Calculated properties

Task: estimate the r2SCAN+U+rVV10 result for layered perovskite rubidium tetrafluoromanganate(II).
Answer: net magnetic moment 0.00 μB/atom

Q: What does r2SCAN give for the Ca-Y-Ni compound Ca3YNi8 (space group R3m, #160) (remark: the magnetic order is undecided)?
A: The net magnetic moment is 0.12 μB/atom.

Task: estimate the r2SCAN result for magnesium cadmium selenide (Mg2CdSe3) (space group Cmc2_1, #36).
Answer: net magnetic moment 0.00 μB/atom

Q: What does r2SCAN+rVV10 give for Tb32AgPo31 (space group Pm-3m, #221) (remark: 4f moments left out)?
A: The net magnetic moment is 0.00 μB/atom.